* PdPtCu2 (P4/mmm): r²SCAN permittivity at 633 nm (ε1) -7.6, permittivity at 633 nm (ε2) 21
* YIn2Bi (P4/mmm, no. 123): r2SCAN+rVV10 permittivity at 633 nm (ε1) -15, permittivity at 633 nm (ε2) 22
* Ca2Ni3RuSi4 (P-4m2): r²SCAN permittivity at 633 nm (ε1) -6.8, permittivity at 633 nm (ε2) 17
* La4Rh2Zn5 (P2/m, no. 10): r²SCAN permittivity at 633 nm (ε1) -7.1, permittivity at 633 nm (ε2) 16
* YIrC2 (Amm2, no. 38): r²SCAN permittivity at 633 nm (ε1) 11, permittivity at 633 nm (ε2) 12
* GdIr2B2 (Fddd, no. 70): r²SCAN permittivity at 633 nm (ε1) 7.0, permittivity at 633 nm (ε2) 11
* NaSnS2 (R-3m, no. 166): r²SCAN permittivity at 633 nm (ε1) 6.8, permittivity at 633 nm (ε2) 0.15
* ScZr3Al2 (Pnma, no. 62): r²SCAN permittivity at 633 nm (ε1) -1.7, permittivity at 633 nm (ε2) 23
* LaRh2Ga5 (Immm): r²SCAN permittivity at 633 nm (ε1) -3.0, permittivity at 633 nm (ε2) 18
* Sc2HfCu3 (Cmmm, no. 65): r²SCAN permittivity at 633 nm (ε1) -2.2, permittivity at 633 nm (ε2) 9.6
* Zr3PdPt2In3 (P-62m): r²SCAN permittivity at 633 nm (ε1) 8.6, permittivity at 633 nm (ε2) 32
* Zn2Al3 (C2/m, no. 12): r²SCAN permittivity at 633 nm (ε1) -49, permittivity at 633 nm (ε2) 26
* BaMg2In2 (P4/nmm): r²SCAN permittivity at 633 nm (ε1) -1.2, permittivity at 633 nm (ε2) 15
* Sr2CaMg2 (P4/mbm): r²SCAN permittivity at 633 nm (ε1) -9.5, permittivity at 633 nm (ε2) 3.3
* La2Pd2In (Immm): r²SCAN permittivity at 633 nm (ε1) -3.8, permittivity at 633 nm (ε2) 16
* Au8AlSn2 (C2/m, no. 12): r²SCAN permittivity at 633 nm (ε1) -18, permittivity at 633 nm (ε2) 19